First-principles data

Formula; Space group; System; Method; Calculated band gap [eV]; experiment
BaSrCu3O5 (barium strontium copper oxide); Amm2; -; PBEsol+DMFT; 0.00; -
K2MnGeF6; R-3; (10-10) facet, 7.0 Å film; HSE12; 5.30; -
HfCu2; I4/mmm; -; LDA; 0.00; -
Au4Al3 intermetallic; I4/mmm; (110) facet, 7.3 Å film; r2SCAN; 0.00; -
Sc4Rh2AuCu; R-3m; -; HISS; 0.00; -
Hf2TiTe6 (hafnium titanium telluride); C2/m; -; HSE06+D3(BJ); 0.00; -
PdNi3In6 intermetallic; P3m1; (11-20) facet, 6.6 Å film; HSE06; 0.00; -
Hf6CuZn5 intermetallic; Immm; (001) facet, 6.9 Å film; HSE03; 0.00; -
Ga2Al2BAs5; R3m; -; OFR2; 0.18; -
Zr8Bi; I4/mmm; (001) surface, 4.2 Å film; r²SCAN+SOC; 0.00; -
AgIn2PSe2; I-4m2; (100) facet, 4.2 Å film; HSE06; 1.17; -
La2Pd6B (lanthanum palladium boride); R-3m; -; r2SCAN; 0.00; -
YFeF6 (yttrium iron fluoride); C2/m; (100) facet, 13.1 Å film; HSE06; 3.30; -
AgHg2AlS4 (silver mercury aluminum sulfide); I-42m; (100) facet, 14.4 Å film; HSE06; 2.01; -
PdAgS4 (palladium silver sulfide); P2/c; (010) facet, 7.7 Å film; HSE06; 0.00; -
NiPdAuZn3 intermetallic; I4/mmm; -; PBEsol; 0.00; -
CrP (chromium phosphide); -; (100) film, about 9 Å thick, with Mo for the outermost Cr; PBEsol+DMFT; 0.00; -
MgCdZn4O6 (magnesium cadmium zinc oxide); C2/m; (100) facet, 6.5 Å film; HSE06; 2.21; -
NbV6Mo2 intermetallic; C2/m; (100) facet, 9.1 Å film; LDA; 0.00; -
K2NaRhF6 (potassium sodium rhodium fluoride); Fm-3m; (110) facet, 11.8 Å film; HSE06; 4.08; -
Zr2MnCu intermetallic; P4/mmm; (110) facet, 9.0 Å film; HSE06; 0.00; -
Y3Sc2InN6 (yttrium scandium indium nitride); C2/m; (100) facet, 10.0 Å film; LDA; 0.74; -
CaPSe3; P2_1/c; (110) facet, 9.0 Å film; HSE06; 0.96; -
beta-TaNO; -; (110) facet, 7.0 Å film; HSE12; 3.27; bulk TaNO (P21/c): band gap 2.5 eV
Sc3AsTe; P2_1/m; (010) facet, 3.9 Å film; PBEsol; 0.00; -
PdNiAuIn2; P3m1; (11-20) surface, 4.4 Å film; r2SCAN; 0.00; -
Cd4Sn2SeS7; Pm; -; HSE06; 2.57; -
CsRb4Br5 (cesium rubidium bromide); I4/mmm; (110) facet, 13.9 Å film; HSE06; 5.25; -
Co3Ni intermetallic; R-3m; (11-20) facet, 3.7 Å film; PBEsol+DMFT; 0.00; -
Nb7Rh6 intermetallic; R-3m; -; LDA; 0.00; -
RuSn2; I4/mcm; -; HISS; 0.00; -
Ag3CuIn intermetallic; Pnma; (100) facet, 10.5 Å film; HSE06; 0.00; -